Within r2SCAN+rVV10, Ba2Bi3 [Immm, No. 71] is found to have an average phonon frequency of the Ba atoms of 76 1/cm and an average phonon frequency of the Bi atoms of 59 1/cm. Within r2SCAN+rVV10, SrLaAgSe3 [Pnma, No. 62] is found to have an average phonon frequency of the Ag atoms of 91 1/cm, an average phonon frequency of the Sr atoms of 96 1/cm, an average phonon frequency of the La atoms of 109 1/cm and an average phonon frequency of the Se atoms of 131 1/cm. Within r2SCAN, AgZn2GaSe4 [Pm, No. 6] is found to have an average phonon frequency of the Ag atoms of 83 1/cm, an average phonon frequency of the Zn atoms of 138 1/cm, an average phonon frequency of the Ga atoms of 165 1/cm and an average phonon frequency of the Se atoms of 154 1/cm. Ag2AsPS4 [P1, No. 1] was studied in r2SCAN+rVV10, where its average phonon frequency of the Ag atoms equals 77 1/cm, its average phonon frequency of the As atoms equals 163 1/cm, its average phonon frequency of the P atoms equals 296 1/cm and its average phonon frequency of the S atoms equals 245 1/cm. SnMoO2 [P2/c, No. 13] was studied in r2SCAN+U+rVV10, where its average phonon frequency equals 287 1/cm, its Debye temperature from the mean lattice vibrational frequency equals 551 K, its width of the largest phonon bandgap equals 68 1/cm, its phonon zero-point energy E_ZP equals 53.5 meV per atom and its specific heat at constant volume at 298 K equals 0.334 J g⁻¹ K⁻¹. MnPdAs [P-62m] was studied in r2SCAN, where its average phonon frequency of the Mn atoms equals 127 1/cm, its average phonon frequency of the Pd atoms equals 94 1/cm and its average phonon frequency of the As atoms equals 157 1/cm. Within r2SCAN+rVV10, CsSr2Cl5 [Immm] is found to have an average phonon frequency of the Cs atoms of 49 1/cm, an average phonon frequency of the Sr atoms of 121 1/cm and an average phonon frequency of the Cl atoms of 145 1/cm. Within r2SCAN, Pb2TeO5 [C2/c, No. 15] is found to have an average phonon frequency of the Pb atoms of 79 1/cm, an average phonon frequency of the Te atoms of 241 1/cm and an average phonon frequency of the O atoms of 399 1/cm. Ba2FeGe2O7 [P-421m] was studied in r2SCAN+U, where its average phonon frequency of the Ba atoms equals 96 1/cm, its average phonon frequency of the Fe atoms equals 196 1/cm, its average phonon frequency of the Ge atoms equals 293 1/cm and its average phonon frequency of the O atoms equals 422 1/cm. Within r2SCAN, Ca4Nb2O9 [P2_1/c, No. 14] is found to have an average phonon frequency of the Ca atoms of 220 1/cm, an average phonon frequency of the Nb atoms of 249 1/cm and an average phonon frequency of the O atoms of 407 1/cm. Ag3In2(PO4)3 [C2/c] was studied in r2SCAN, where its average phonon frequency of the Ag atoms equals 72 1/cm, its average phonon frequency of the In atoms equals 167 1/cm, its average phonon frequency of the P atoms equals 627 1/cm and its average phonon frequency of the O atoms equals 493 1/cm. Within r2SCAN, AgIn5O8 [F-43m, No. 216] is found to have an average phonon frequency of 301 1/cm, a Debye temperature from the mean lattice vibrational frequency of 577 K, a width of the largest phonon bandgap of 30 1/cm, a phonon zero-point energy E_ZP of 55.9 meV per atom and a specific heat at constant volume at 298 K of 0.352 J g⁻¹ K⁻¹. LiSrN [P4_2/mmc, No. 131] was studied in r2SCAN, where its average phonon frequency of the Li atoms equals 402 1/cm, its average phonon frequency of the Sr atoms equals 133 1/cm and its average phonon frequency of the N atoms equals 336 1/cm. Within r2SCAN, Ca2LaRuO6 [Pc, No. 7] is found to have an average phonon frequency of the Ca atoms of 226 1/cm, an average phonon frequency of the La atoms of 124 1/cm, an average phonon frequency of the Ru atoms of 263 1/cm and an average phonon frequency of the O atoms of 393 1/cm. Within r2SCAN, Y2CS [R-3m, No. 166] is found to have an average phonon frequency of 246 1/cm, a Debye temperature from the mean lattice vibrational frequency of 471 K, a width of the largest phonon bandgap of 0 1/cm, a phonon zero-point energy E_ZP of 45.7 meV per atom and a specific heat at constant volume at 298 K of 0.394 J g⁻¹ K⁻¹. Within r2SCAN, ordered Cd0.2Zn0.8Se [R3m, No. 160] is found to have an average phonon frequency of the Cd atoms of 106 1/cm, an average phonon frequency of the Zn atoms of 142 1/cm and an average phonon frequency of the Se atoms of 158 1/cm.